ordered NaTa$_{0.5}$Nb$_{0.5}$O$_3$ (R3) by r²SCAN -> atomic volume 11.9 Å^3/atom
Cs4Rb2SbBi (P-6m2) by r²SCAN -> a-axis lattice constant 6.491 Å, c-axis lattice parameter 12.00 Å
PSb$_2$Y$_3$ (I4/mmm), (100) face, slab thickness = 8.4 Å by PBEsol -> near-Fermi-level density of states (DOS, window half-width ≈ 0.2 eV) 0.322 states/eV per atom
Hf$_2$IrPd (C2/m), (001) face, slab thickness = 6.6 Å by r²SCAN -> average nearest-neighbor distance 2.690 Å, film thickness measured between the outermost atomic centers 6.038 Å, shortest interatomic contact 2.648 Å
In$_5$Sr (P6/mmm), (10$\bar{1}$0) face, slab thickness = 4.5 Å by HSE06 (remark: doubtful: it includes the strain energy of another functional's geometry) -> surface energy γ 0.56 J/m²
Br$_2$S$_2$Zr, Cl-for-Br substitution (Cl$_{Br}$) in a sheet, x_Cl = 3.57% by TASK (remark: doubtful: the result may have an error that comes from the set-up or the analysis) -> electron affinity (EA) 4.24 eV
ordered Mo$_{0.5}$W$_{0.5}$Co$_2$Ni (Cmmm) by LDA -> atomic volume 11.0 Å^3/atom
Au$_2$BaSSe$_3$Sn (P1) by PBEsol -> atomic volume 27.5 Å^3/atom
O$_3$PtSr (Cmcm) by B1WC -> calculated maximum gap around the Fermi energy 2.542 eV, calculated E$_{LUMO}$ − E$_{HOMO}$ 2.542 eV
RuSb$_2$Sr (P4/nmm), (100) face, slab thickness = 6.5 Å by r²SCAN+D3(BJ)-ATM -> vacuum work function 3.50 eV
In$_5$Rh$_2$Zn (P4$_2$/m), neutral In-on-Zn antisite (In$_{Zn}$), 32-site supercell, all Δμ = 0 relative to the elemental phases by BEEF-vdW (remark: doubtful: it includes the strain energy of another functional's geometry) -> energy of formation 0.36 eV
O$_6$Sb$_2$Zn$_3$ (P2$_1$/c) by PBEsol -> total (electronic + ionic) dielectric constant 10.3
orthorhombic copper germanium selenide (Imm2), Au-for-Ge substitution (Au$_{Ge}$), 1 in every 5 substituted by HSEsol -> near-Fermi-level density of states (DOS, window half-width ≈ 0.4 eV) 0.213 states/eV per atom
CdZnS2 (Pmn21), (110) surface, 10.2 Å film by PBEsol -> ionisation energy 5.93 eV
BiGdNi (F$\bar{4}$3m), neutral Ni self-interstitial (Ni$_{i}$), 24-site supercell, all Δμ = 0 relative to the elemental phases by PBEsol -> energy of formation 1.30 eV
AgBaSbSe$_3$ (P2$_1$/m) by PBEsol -> atomic volume 27.1 Å^3/atom